Formula & System & Method & Remark & Result \\
\hline
Ir(cod)Cp adsorbed on Ir(211) precovered with 7.7 NH per nm² & 1.82 nm² cell, cod: 1,5-cyclooctadiene & optB88-vdW//rev-vdW-DF2 & the same calculation in rev-vdW-DF2 missed its lab check on clean surfaces & formation energy (against Ir(cod)Cp(g)) -1.01 eV; E_ads − E_ads(clean surface), positive if weaker 2.96 eV \\
Ir(PF3)/IrSi(011) (b < a < c setting, Si-terminated) with 10.2 P/nm² preadsorbed & slab area 1.57 × 10⁻¹⁴ cm² per cell & RPBE//rev-vdW-DF2 & the same calculation in rev-vdW-DF2 missed its lab check on clean surfaces & formation energy referenced to solid Ir and gas-phase HF, PH3 and H2 -1.84 eV; E_ads − E_ads(clean surface), positive if weaker -0.19 eV \\
Al(iPr-amd)Cl adsorbed on Al-terminated NiAl(100) & iPr-amd: N,N'-diisopropylacetamidinate & r²SCAN+rVV10//rev-vdW-DF2 & the same calculation in rev-vdW-DF2 missed its lab check & energy of formation from Al(s), CH4(g), NH3(g), HCl(g) and H2(g) 2.65 eV \\
O interstitial in amorphous In-Zn-O (In:Zn = 2:1) & at a site where it rests at charge 0 as a peroxide ion, with O bonded to In at 2.26 Å, In at 2.31 Å, In at 2.34 Å, and O bonded to In at 2.22 Å, In at 2.33 Å, Zn at 2.47 Å, Fermi level at the conduction band minimum, against ½O2 & r²SCAN & a learned potential made the glass; not checked against measurements, and a related check on crystals missed; a single hole may be bound too weakly; one site in one model; includes a lasting rearrangement of the glass & E^f (q = -1) -0.08 eV \\
interstitial H near the interface of SiO2 on Si(001) (model 2) & 0.1 Å into the Si from interface 1, bonded to 2 Si at charge +1, bonded to 1 Si at charge -1, Fermi level at the VBM of Si, against H2 molecules & HISS & one site in one model; its depth differs with its charge; not checked against measurements & defect formation energy E_f for q = +1 0.28 eV \\
interstitial O near the interface of amorphous HfO2 on amorphous Al2O3 & 4.9 Å into the amorphous Al2O3 from interface 1, bonded to 2 Al + 1 O at charge 0, bonded to 3 Al at charge -2, Fermi level at the VBM of amorphous HfO2, against O2 molecules & r²SCAN & one site in one model; not converged with the cell's size; not checked against measurements & defect formation energy E_f for q = 0 0.94 eV \\
(N2)_i in a-InZnO (In:Zn = 1:5) & located by a void, where at net charge 0 it sits as N2 in molecular form, one N free of metal bonds and the other forming a 2.23 Å Zn–N bond, electron chemical potential at the CBM, referred to gaseous N2 & r²SCAN & a learned potential made the glass; not checked against measurements; without dispersion; one site in one model; includes a lasting rearrangement of the glass & E^f (q = 0) 0.86 eV \\
Al(dmap) adsorbed on Al/Cu-terminated η2-CuAl(001) (axes b < c < a) & dmap: 1-dimethylamino-2-propoxide & r²SCAN+rVV10//rev-vdW-DF2 & the same calculation in rev-vdW-DF2 missed its lab check & energy of formation from Al(s), CH4(g), H2O(g), NH3(g) and H2(g) 2.45 eV \\